Simulation summary

Task: estimate the HSE06 result for a substitutional Ga impurity at the Al site neighboring a substitutional S impurity at the N site in wurtzite AlN (ground-state configuration in each charge state) (remark: not checked against measurements).
Answer: (+1/0) charge transition level above the VBM at -1.5% hydrostatic volume change 5.219 eV, (+1/0) charge transition level above the VBM at +1.5% hydrostatic volume change 5.113 eV, (+1/0) charge transition level above the VBM at -2% biaxial strain in the (001) plane 5.348 eV, (+1/0) charge transition level above the VBM at +2% biaxial strain in the (001) plane 4.947 eV, thermodynamic transition level (+1/0) relative to the valence band maximum, uniaxial stress along [100] giving -1% strain, energetically preferred orientation 5.206 eV and thermodynamic transition level (+1/0) relative to the valence band maximum, uniaxial stress along [100] giving +1% strain, energetically preferred orientation 5.126 eV

Task: estimate the PBEsol on HSE06 geometries result for a substitutional S impurity at the O site neighboring a substitutional Zr impurity at the Si site in alpha-quartz SiO₂ (charge +3, spin 1/2, about C1 symmetry, nucleus: O with 1 Si at 1.66 Å and 1 Zr at 1.88 Å, 2.92 Å from the atom with the most spin).
Answer: Fermi contact hyperfine coupling a_iso of ¹⁷O -6.65 MHz, anisotropic ¹⁷O hyperfine coupling constant b (A∥ = a + 2b) -2.72 MHz, electric quadrupole interaction constant eQV_zz/h of O-17 -2.48 MHz and spin-up minus spin-down electron count in the atom's Voronoi cell 0.024 electrons

Task: estimate the r²SCAN+rVV10 on rev-vdW-DF2 geometries result for an ordered monolayer of the phosphonic acid C4H11O3P (R-PO(OH)2 → RPO3H* + H*, R = butyl, H* on a surface anion) on bare tetragonal SrTiO3(001), SrO-ended (molecular coverage 4.95 nm⁻², 3 per periodic cell) (remark: this kind of calculation missed its lab check; such changes were mostly too negative).
Answer: coating-induced vacuum level shift without band bending 2.17 eV

Task: estimate the r²SCAN with a full core hole result for an O atom (neighbours In at 2.04 Å (which has 5 O), In at 2.16 Å (5 O), In at 2.17 Å (5 O)) in a-InZnO (In:Zn = 2:1) (no defects, quench #7, broadening = 1 eV, energy calibrated to expt. ZnO peak) (remark: not checked against measurements; a learned potential made the glass).
Answer: maximum cross-section σ_max of the 1st of 3 O K-edge absorption peaks 1.13 Mb, O K-edge XANES peak height (absolute cross section, 2nd of 3 peaks) 0.94 Mb and photoabsorption cross-section σ at the 3rd of 3 O K-edge peaks 0.39 Mb